According to EAM (force field), L12 PdCu₃ (Pm3̄m) (uniaxial [110] strain of -0.75%) has a total energy per atom referenced to zero strain of 0.197 meV atom⁻¹ and a σ (uniaxial, tension positive) of -0.688 GPa. At the PBEsol level, X2-Y₂SiO₅ (+2% (001) biaxial strain) shows a total energy per atom referenced to zero strain of 6.694 meV atom⁻¹ and an average of the two in-plane principal stresses (tension taken as positive) of 4.255 GPa. According to MACE-MPA-0 (machine-learned potential), Fe₂TeSeS₂ (Pm) (+3% (100) biaxial strain) has a total energy per atom referenced to zero strain of 14.54 meV atom⁻¹ and an average of the two in-plane principal stresses (tension taken as positive) of 4.584 GPa. According to r2SCAN+D3(BJ), Hf₄ZrTiS₂Se₁₀ (P1) (+3% (001) biaxial strain, out-of-plane dimension fixed) has a total energy per atom referenced to zero strain of 11.84 meV atom⁻¹ and an average of the two in-plane principal stresses (tension taken as positive) of 2.512 GPa. At the PBEsol level, hexagonal WO₃ (P6/mmm) (strained +3.38% in shear between [11̄00] and [0001]) shows a total energy per atom referenced to zero strain of 3.212 meV atom⁻¹ and a shearing stress (τ) of 2.017 GPa. At the r2SCAN+rVV10 level, Sn₃HfSSe₇ (Cm) ([010] axis strained by +1%, remaining dimensions unchanged) shows a total energy per atom referenced to zero strain of 0.969 meV atom⁻¹ and a σ (uniaxial, tension positive) of 1.187 GPa. At the r2SCAN+D3(BJ) level, Te₃As₄ (R3̄m) (uniaxial [0001] strain of -3%) shows a total energy per atom referenced to zero strain of 2.569 meV atom⁻¹ and a σ (uniaxial, tension positive) of -1.067 GPa. At the MACE-MPA-0+D3(BJ) (machine-learned potential) level, FeGa₃ (P4₂/mnm) (uniaxial [100] strain of +0.75%) shows a total energy per atom referenced to zero strain of 0.360 meV atom⁻¹ and a σ (uniaxial, tension positive) of 1.018 GPa.